Simulation summary

* YScCuAl (F-43m): DFT (r2SCAN) reflectivity for light of wavelength 450 nm 40 %, reflectivity for light of wavelength 550 nm 46 %, reflectivity for light of wavelength 633 nm 51 %, reflectivity for light of wavelength 650 nm 51 %
* K4NaU3O12 (Im-3m): DFT (r2SCAN) reflectivity for light of wavelength 450 nm 16 %, reflectivity for light of wavelength 550 nm 15 %, reflectivity for light of wavelength 633 nm 12 %, reflectivity for light of wavelength 650 nm 12 %
* Ba4RhAuZn2 (P-6m2): r2SCAN+rVV10 reflectivity for light of wavelength 450 nm 49 %, reflectivity for light of wavelength 550 nm 48 %, reflectivity for light of wavelength 633 nm 52 %, reflectivity for light of wavelength 650 nm 53 %
* CaNi2Cu (R-3m): DFT (r2SCAN) reflectivity for light of wavelength 450 nm 52 %, reflectivity for light of wavelength 550 nm 57 %, reflectivity for light of wavelength 633 nm 59 %, reflectivity for light of wavelength 650 nm 60 %